Computed values

r²SCAN predicts that Ti2VIr [Ama2] has a plasma energy ħω_p of 2.49 eV, an RMS Fermi velocity of 1.98 ×10⁵ m/s, a product of resistivity and mean free path of 17.9 ×10⁻¹⁶ Ω m², an ωp,min of 2.26 eV, a largest principal plasma frequency of 2.79 eV and a figure of merit ρλ along the optimal transport axis of 15.1 ×10⁻¹⁶ Ω m².